Calculated properties

Formula; Symmetry; Case; Theory; Remark; Result
tetragonal Ir1 La8 Pt5; I-4; neutral Pt_La center (next to 3 Pt), cell size N_atoms = 28; HISS; -; mean density of states in a window of roughly ±0.4 eV centred on E_F 0.556 states/eV per atom
NiCuIn4; -; (101) film, about 7 Å thick ({111} on the underlying cubic axes), with Sn for the outermost In; GGA-PBEsol; -; workfunction 4.38 eV
TaW3S7Se; Cm; neutral S interstitial, 24-atom cell; HSE06+D3(BJ); doubtful: the average over energy may be far from the value at the Fermi level itself, and can even change the other way; mean density of states in a window of roughly ±0.4 eV centred on E_F 0.165 states/eV per atom
Zr4Ti3SnO16; Pmm2; -; r2SCAN meta-GGA; -; hole effective mass (harmonic mean over directions) 2.685 m_e
L12 TaIr3; Pm-3m; -; DFT-LDA; -; mean density of states in a window of roughly ±0.4 eV centred on E_F 0.437 states/eV per atom
rhombohedral Ag1 In1 Sn1(11-20) surface; R3m; film thickness 8.4 Å; HSE12s; -; mean density of states in a window of roughly ±0.2 eV centred on E_F 0.323 states/eV per atom
tetragonal Co5 Cu1 Ti4; P4/mmm; -; EAM (force field); "doubtful: it relaxed to a cell whose proportions differ from the given one's by over 8%; without LO-TO splitting"; top zone-centre optical mode 282 cm^-1
Fe6CoNi3; P4mm; Ag substituting for Fe (site 1 of 6), 16.7% Ag; GGA-PBEsol; doubtful: it relaxed to a cell whose proportions differ from the given one's by over 8%; "mean density of states in a window of roughly ±0.4 eV centred on E_F 1.000 states/eV per atom; spin polarization around the Fermi energy -35.17 %; total magnetization of the cell 16.23 μB; maximum atom-resolved spin moment 2.689 μB"